1. La3YIn4O12 (#6): r2SCAN meta-GGA avg. distance from La to its 8 NNs 2.626 Å, avg. distance from Y to its 8 NNs 2.524 Å